DFT results

Task: estimate the r2SCAN+rVV10, averaged at 300 K result for AgBiW<sub>2</sub>O<sub>8</sub> [C2/m, monoclinic].
Answer: mean hole mass 4.21 mₑ

Q: What does r2SCAN, averaged at 300 K, over all directions give for Cu<sub>2</sub>GaBSe<sub>4</sub> [I-4, tetragonal]?
A: The mean hole mass is 0.80 mₑ.

Q: What does r2SCAN+rVV10, averaged at 300 K give for ZrSnO<sub>4</sub> [Cmmm, orthorhombic]?
A: The mean hole mass is 1.81 mₑ.

Task: estimate the r2SCAN, without spin-orbit coupling, averaged at 300 K, over all directions result for Li<sub>5</sub>TaO<sub>5</sub> [C2/m, monoclinic].
Answer: mean hole mass 2.04 mₑ

Task: estimate the r2SCAN+rVV10, without spin-orbit coupling, averaged at 300 K, over all directions result for BiSc<sub>3</sub>S<sub>6</sub> [P2<sub>1</sub>/m, monoclinic].
Answer: mean hole mass 0.96 mₑ

Q: What does r2SCAN, averaged at 300 K, over all directions give for MgIn2GeN4 [I-42m]?
A: The mean hole mass is 1.20 mₑ.

Q: What does r2SCAN+rVV10, averaged at 300 K give for Tl<sub>3</sub>TaSe<sub>4</sub> [I-43m, cubic]?
A: The mean hole mass is 0.83 mₑ.

Task: estimate the r2SCAN+rVV10, without spin-orbit coupling, averaged at 300 K, over all directions result for PrMnO<sub>4</sub> [I4<sub>1</sub>/amd, tetragonal].
Answer: mean hole mass 3.65 mₑ

Task: estimate the r2SCAN, averaged at 300 K, over all directions result for ordered Mg<sub>0.2</sub>Cd<sub>0.8</sub>O [P3m1, trigonal].
Answer: mean hole mass 2.21 mₑ

Q: What does r2SCAN, averaged at 300 K, over all directions give for MgZn3Se4 [P-43m]?
A: The mean hole mass is 0.80 mₑ.

Q: What does r2SCAN+rVV10, without spin-orbit coupling, averaged at 300 K, over all directions give for RaGaAlSe4 [P4/nbm]?
A: The mean hole mass is 1.08 mₑ.

Q: What does r2SCAN+rVV10, averaged at 300 K give for Mg<sub>2</sub>ZnS<sub>3</sub> [Cc, monoclinic]?
A: The mean hole mass is 1.29 mₑ.

Task: estimate the r2SCAN+rVV10, averaged at 300 K result for C<sub>2</sub>N<sub>2</sub> [Pbca, orthorhombic].
Answer: mean hole mass 3.99 mₑ

Task: estimate the r2SCAN+rVV10, averaged at 300 K result for GaP.
Answer: mean hole mass 0.40 mₑ
In the lab, it shows a hole mass of 0.67 m_e (300 K).

Q: What does r2SCAN, averaged at 300 K, over all directions give for Cu<sub>2</sub>ZnSiTe<sub>2</sub>S<sub>2</sub> [Fmm2, orthorhombic]?
A: The mean hole mass is 0.51 mₑ.

Task: estimate the r2SCAN+U+rVV10, without spin-orbit coupling, averaged at 300 K, over all directions result for Ca<sub>2</sub>Ni<sub>3</sub>O<sub>8</sub> [C2/m, monoclinic].
Answer: mean hole mass 2.96 mₑ